## uncovered (111) face of platinum, Ru atom (bonded to 4 O) of intact adsorbed RuO4, θ = 0.94 nm⁻²
r²SCAN+rVV10 results
shortest Ru–O bond: 1.68 angstrom
maximum bond distance r_max(Ru–O): 1.79 angstrom
vertical position with respect to the top non-H surface atom prior to adsorption: 2.7 angstrom